Simulation summary

DFT-LDA gives a (001) film of tungsten (about 14 Å thick, with Ti for the outermost W) a mean distance to the nearest neighbour of 2.685 Å, a height between the outermost atoms of 12.29 Å and a distance from a replaced site to the nearest atom of the rest of the film of 2.658 Å.